DFT results

At the r2SCAN molecular dynamics level, the recoil ejection of GaCl3 from the surface of initially bare GaAs(110), then modified (added Cl: 8.9 per nm²) (kick along the outward normal to the group GaCl3 as a whole, which has 1 Ga-Cl bond to the surface and whose Ga lies 1.78 Å below the highest atom, 1.35 nm² cell at 0 K) (remark: not checked against measurements; may be off, as the trajectory didn't conserve energy well; may be lower, as a weaker kick's trajectory was cut short; the threshold for a recoil of one of its atoms alone could be quite different) shows a threshold recoil energy Eth of 0.665 eV and an Eth(recoil)/E_removal(frozen atoms) of 0.73.
According to r2SCAN + Landauer transport, a symmetric Σ5 [001] tilt grain boundary on the (210) plane of CsCl-type NiAl containing Mn in place of Al (solute coverage of 1.36 nm⁻²) (remark: this method missed its lab check on pure metals' clean boundaries; what a magnetic solute adds depends strongly on the functional; may not be converged) has a solute contribution to the specific grain boundary resistance of 0.044 fΩ m², a RA product of 0.861 fΩ m², an average electron reflection coefficient of 46.7 % and a Landauer conductance divided by cross-sectional area of 0.5423 ×10¹⁵ S/m².